Computed values

monoclinic CaPb2SnTe3S (No. 6) / r2SCAN0 (remark: doubtful: it includes the strain energy of another functional's geometry) / enthalpy of mixing ΔH_mix from the P2/m end members CaPb2SnTe4 and CaPb2SnS4: 34.60 meV/atom